Computed values

Calculations on AlNi (space group Pm3̄m, cubic) (stretched along [100], otherwise unconstrained) with r²SCAN yield a d(Ni–Ni) (most elongated Ni–Ni bond, tensile strain ε = 12.5%) of 3.218 Å, a d(Ni–Ni) (most elongated Ni–Ni bond, tensile strain ε = 15%) of 3.290 Å, a d(Ni–Ni) (most elongated Ni–Ni bond, tensile strain ε = 17.5%) of 3.361 Å, a d(Ni–Ni) (most elongated Ni–Ni bond, tensile strain ε = 20%) of 3.433 Å, a d(Ni–Ni) (most elongated Ni–Ni bond, tensile strain ε = 22.5%) of 3.504 Å and a d(Ni–Ni) (most elongated Ni–Ni bond, tensile strain ε = 25%) of 3.576 Å. With r²SCAN, we obtain for NiSi (space group Pnma, orthorhombic) (MnP structure with b < a < c, under (010) biaxial tension, equal in-plane strains, zero out-of-plane normal stress) a length of the most stretched Ni–Ni bond at 14% biaxial strain of 3.007 Å, a length of the most stretched Ni–Ni bond at 16% biaxial strain of 3.060 Å, a length of the most stretched Ni–Ni bond at 17% biaxial strain of 3.092 Å, a length of the most stretched Ni–Ni bond at 17.6% biaxial strain of 3.113 Å, a length of the most stretched Ni–Ni bond at 18% biaxial strain of 3.135 Å and a length of the most stretched Ni–Ni bond at 18.5% biaxial strain of 3.163 Å.